Calculated properties

NbTi3Sb2P2 [P3m1] / TASK / density of electronic states g(E) within roughly 0.2 eV on either side of the Fermi level 0.386 states/eV per atom
Nb$_3$Rh [Pm$\bar{3}$n] / WC / density of electronic states g(E) within roughly 0.2 eV on either side of the Fermi level 0.775 states/eV per atom
Al$_2$AsN$_2$P$_2$Sb$_3$ [Cm], at the lattice parameters of In$_3$Al$_2$AsN$_2$P$_2$ / SG4 / density of electronic states g(E) within roughly 0.2 eV on either side of the Fermi level 0.269 states/eV per atom
MnIn [Pm-3m] / optB88-vdW+SOC (remark: not the ground state) / density of electronic states g(E) within roughly 0.2 eV on either side of the Fermi level 0.927 states/eV per atom / largest local spin magnetic moment μ$_{spin}$ 3.294 μB / maximum absolute local orbital moment 0.034 μB
Au$_4$Nb [I4/m], -1.6% [001] uniaxial strain / HSEsol / density of electronic states g(E) within roughly 0.2 eV on either side of the Fermi level 0.629 states/eV per atom / strain energy 1.761 meV/atom / uniaxial stress σ (positive in tension) -1.891 GPa
Zr3Ag2AuAl3 [P-62m] / r²SCAN / density of electronic states g(E) within roughly 0.2 eV on either side of the Fermi level 0.526 states/eV per atom
AlOSr$_3$ [Pm$\bar{3}$m] / HSEsol / density of electronic states g(E) within roughly 0.2 eV on either side of the Fermi level 0.445 states/eV per atom
CrFeMn$_2$Sc$_2$ [C2/m] / EV93 (remark: doubtful) / density of electronic states g(E) within roughly 0.2 eV on either side of the Fermi level 0.890 states/eV per atom / DOS spin polarization near E$_F$ -46.78 % / largest local spin magnetic moment μ$_{spin}$ 2.708 μB
Ag$_2$As$_2$Ca [P$\bar{3}$m1] / r²SCAN / density of electronic states g(E) within roughly 0.2 eV on either side of the Fermi level 0.536 states/eV per atom / directionally averaged bare plasma frequency 4.196 eV / in-plane Drude plasma frequency 4.239 eV / Drude plasma energy ħω_p along the c axis 4.108 eV / ρ$_{0λ}$ averaged over transport directions 15.89 10⁻¹⁶ Ω m² / ab-plane ρ × λ 15.33 10⁻¹⁶ Ω m²
MoV$_4$W [F$\bar{4}$3m] / OFR2 / density of electronic states g(E) within roughly 0.2 eV on either side of the Fermi level 0.554 states/eV per atom
V2Ag3Zn [P4/mmm] / PBEsol+SOC (remark: not the ground state; doubtful) / density of electronic states g(E) within roughly 0.2 eV on either side of the Fermi level 1.131 states/eV per atom
TiPtCuIn [F-43m] / AM05 / density of electronic states g(E) within roughly 0.2 eV on either side of the Fermi level 0.421 states/eV per atom / ⟨v$_F$⟩ 2.908 10⁵ m/s
LuPt$_2$Si$_2$ [I4/mmm] / HSE / density of electronic states g(E) within roughly 0.2 eV on either side of the Fermi level 0.419 states/eV per atom
Pt$_2$RhZn [Pmm2] / HSE12 / density of electronic states g(E) within roughly 0.2 eV on either side of the Fermi level 0.556 states/eV per atom / ⟨v$_F$⟩ 4.919 10⁵ m/s
AsIn$_2$N [Pmc2$_1$] / r²SCAN+SOC / density of electronic states g(E) within roughly 0.2 eV on either side of the Fermi level 0.045 states/eV per atom
N$_4$Nb$_2$TiW [P3m1] / HSE / density of electronic states g(E) within roughly 0.2 eV on either side of the Fermi level 0.194 states/eV per atom